{"formula": "tetragonal Cu2HgSiTe4", "sg": "I-42m", "case": "(001) face", "xc": "HSE06, as a correction to r²SCAN+rVV10", "remark": "about 0.4 eV more on a face of like energy", "IP (HSE06) [eV]": 4.85, "depth of the HSE06 conduction band edge below the vacuum level at the most stable surface [eV]": 3.90}
{"formula": "monoclinic AuPO4 (gold(III) phosphate)", "sg": "C2/c", "case": "(11-1) face", "xc": "HSE06, as a correction to r²SCAN+rVV10", "IP (HSE06) [eV]": 8.99, "depth of the HSE06 conduction band edge below the vacuum level at the most stable surface [eV]": 5.33}
{"formula": "tetragonal CsK2PdF5", "sg": "P4/mbm", "case": "(100) face", "xc": "HSE06, as a correction to r²SCAN+rVV10", "remark": "about 1.0 eV more on a face of like energy", "IP (HSE06) [eV]": 6.71, "HSE06 electron affinity [eV]": 2.03}
{"formula": "monoclinic Ag2HgGeTe3Se", "sg": "Cm", "case": "(11-2) face", "xc": "HSE06, as a correction to r²SCAN+rVV10", "IP (HSE06) [eV]": 5.26, "HSE06 electron affinity [eV]": 4.65}
{"formula": "orthorhombic Zn2TaN3", "sg": "Cmc2_1", "case": "(100) face", "xc": "HSE06, as a correction to r²SCAN+rVV10", "IP (HSE06) [eV]": 6.33, "HSE06 electron affinity [eV]": 2.84}
{"formula": "rhombohedral Gd6WO12", "sg": "R-3", "case": "(0001) face", "xc": "HSE06, as a correction to r²SCAN+rVV10", "IP (HSE06) [eV]": 6.80, "depth of the HSE06 conduction band edge below the vacuum level at the most stable surface [eV]": 2.45}
{"formula": "ZnGa2GeAs4", "sg": "I-42m", "case": "(110) surface", "xc": "HSE06, as a correction to r²SCAN+rVV10", "IP (HSE06) [eV]": 5.27, "depth of the HSE06 conduction band edge below the vacuum level at the most stable surface [eV]": 4.00}
{"formula": "Hg2CdZnS4", "sg": "I-42m", "case": "(102) surface", "xc": "HSE06, as a correction to r²SCAN+rVV10", "IP (HSE06) [eV]": 6.37, "HSE06 electron affinity [eV]": 4.96}